formula & symmetry & case & functional & remark & result \\
\hline
VRe & Pm-3m & - & DFT (PBEsol) & - & density of states within about 0.2 eV of the Fermi level 0.490 states/eV per atom; mean Fermi velocity 5.359 10⁵ m/s; Drude plasma energy (mean over directions) 5.965 eV; resistivity times mean free path, ρλ (mean over directions) 8.924 10⁻¹⁶ Ω m² \\
In$_{3}$NAs$_{2}$ & P3m1, No. 156 & -1% biaxial strain in the (10-10) plane & r2SCAN meta-GGA & - & density of states within about 0.2 eV of the Fermi level 0.099 states/eV per atom; energy relative to the unstrained cell 1.598 meV/atom; mean in-plane stress, positive in tension -1.117 GPa \\
copper zinc selenide (Cu$_{5}$ZnSe) & P4/mmm, No. 123 & - & DFT (PBEsol) & - & density of states within about 0.2 eV of the Fermi level 0.360 states/eV per atom; shear modulus (Hill average) 42.98 GPa; Young's modulus (Hill average) 115.5 GPa; elastic constant C11 160.7 GPa; elastic constant C12 98.56 GPa; elastic constant C13 104.7 GPa \\
CaAgI$_{5}$Br & P1, No. 1 & - & DFT (PBEsol) & - & density of states within about 0.2 eV of the Fermi level 0.440 states/eV per atom; shear modulus (Hill average) 5.89 GPa; Young's modulus (Hill average) 15.86 GPa; Poisson's ratio (Hill average) 0.347; longitudinal speed of sound in a polycrystal 2.264 km/s; transverse speed of sound in a polycrystal 1.095 km/s \\
strontium copper germanide (SrCu$_{2}$Ge) & R$\bar{3}$m, No. 166 & on the lattice of SrCu2Sn & SCAN & - & density of states within about 0.2 eV of the Fermi level 0.257 states/eV per atom; mean Fermi velocity 6.901 10⁵ m/s \\
molybdenum phosphide (MoP$_{2}$) & Cmc2$_{1}$, No. 36 & -2% biaxial strain in the (100) plane & DFT-LDA & - & density of states within about 0.2 eV of the Fermi level 0.178 states/eV per atom; energy relative to the unstrained cell 16.12 meV/atom; mean in-plane stress, positive in tension -9.065 GPa \\
intermetallic Mg$_{4}$PtCu & I422, No. 97 & - & r2SCAN meta-GGA & doubtful & density of states within about 0.2 eV of the Fermi level 0.411 states/eV per atom \\
intermetallic WNbRuNi & Pmmm, No. 47 & - & WC & - & density of states within about 0.2 eV of the Fermi level 0.745 states/eV per atom; mean Fermi velocity 4.873 10⁵ m/s \\
intermetallic Sc$_{3}$Zn$_{2}$Ga & P$\bar{3}$m1, No. 164 & +1.6% biaxial strain in the (0001) plane & HSEsol+SOC & - & density of states within about 0.2 eV of the Fermi level 0.511 states/eV per atom; energy relative to the unstrained cell 6.515 meV/atom; mean in-plane stress, positive in tension 3.342 GPa \\
Zr2Si2TeSe & P4mm & - & LDA+SOC & - & density of states within about 0.2 eV of the Fermi level 0.092 states/eV per atom \\
intermetallic Mo$_{2}$RuNi & P4/mmm, No. 123 & - & r2SCAN meta-GGA & - & density of states within about 0.2 eV of the Fermi level 0.597 states/eV per atom; mean Fermi velocity 5.355 10⁵ m/s \\
intermetallic InMg$_{5}$ & P4/mmm, No. 123 & - & DFT (PBEsol) & - & density of states within about 0.2 eV of the Fermi level 0.415 states/eV per atom; Drude plasma energy (mean over directions) 8.018 eV; Drude plasma energy (in the basal plane) 8.256 eV; Drude plasma energy (along c) 7.519 eV; resistivity times mean free path, ρλ (mean over directions) 9.014 10⁻¹⁶ Ω m²; resistivity times mean free path, ρλ (in the basal plane) 8.630 10⁻¹⁶ Ω m² \\
intermetallic Cr$_{2}$Zn & I4/mmm, No. 139 & - & r2SCAN meta-GGA & not the ground state; doubtful & density of states within about 0.2 eV of the Fermi level 0.702 states/eV per atom; mean Fermi velocity 2.276 10⁵ m/s \\
SrPt3Cu2 & P6/mmm & - & LAK & doubtful & density of states within about 0.2 eV of the Fermi level 0.429 states/eV per atom \\
intermetallic Hf$_{4}$AuGa & I422, No. 97 & - & revTPSS & - & density of states within about 0.2 eV of the Fermi level 1.151 states/eV per atom \\
tungsten niobium carbide (W$_{3}$NbC$_{4}$) & P$\bar{6}$m2, No. 187 & - & HSE06 hybrid DFT & - & density of states within about 0.2 eV of the Fermi level 0.240 states/eV per atom \\
La4Sc & R-3m & at 0.5 GPa & DFT (PBEsol) & - & density of states within about 0.2 eV of the Fermi level 1.671 states/eV per atom \\
strontium copper iodide (Sr$_{2}$CuI$_{6}$) & C2/m, No. 12 & - & r2SCAN+rVV10 & - & density of states within about 0.2 eV of the Fermi level 0.351 states/eV per atom; spin polarisation near the Fermi level -56.53 %; largest spin moment on one atom 0.361 μB \\
HfMoSi2C4 & P3m1 & +1% biaxial strain in the (0001) plane & r2SCAN meta-GGA & doubtful: the average over energy may be far from the value at the Fermi level itself, and can even change the other way & density of states within about 0.2 eV of the Fermi level 0.322 states/eV per atom \\
intermetallic TiPtAl$_{2}$ & Fm$\bar{3}$m, No. 225 & - & DFT (PBEsol) & - & density of states within about 0.2 eV of the Fermi level 0.704 states/eV per atom; mean Fermi velocity 2.750 10⁵ m/s; spin polarisation near the Fermi level 64.13 %; shear modulus (Hill average) 58.88 GPa; Young's modulus (Hill average) 156.5 GPa; elastic constant C11 198.2 GPa \\
intermetallic MgIr$_{3}$ & Imm2, No. 44 & -1.5% biaxial strain in the (001) plane & DFT (PBEsol) & - & density of states within about 0.2 eV of the Fermi level 0.456 states/eV per atom; mean Fermi velocity 5.663 10⁵ m/s; energy relative to the unstrained cell 10.74 meV/atom; mean in-plane stress, positive in tension -8.356 GPa \\
intermetallic RhPb$_{2}$ & I4/mcm, No. 140 & - & HSE06 hybrid DFT & - & density of states within about 0.2 eV of the Fermi level 0.398 states/eV per atom \\
NbV$_{2}$CN$_{2}$ & Amm2, No. 38 & on the lattice of NbMo2CN2 & DFT (PBEsol) & - & density of states within about 0.2 eV of the Fermi level 0.644 states/eV per atom; Drude plasma energy (mean over directions) 3.053 eV; resistivity times mean free path, ρλ (mean over directions) 13.12 10⁻¹⁶ Ω m² \\
intermetallic Mo$_{3}$W$_{5}$ & Cmmm, No. 65 & on the lattice of Ta3W5 & HISS & - & density of states within about 0.2 eV of the Fermi level 0.339 states/eV per atom \\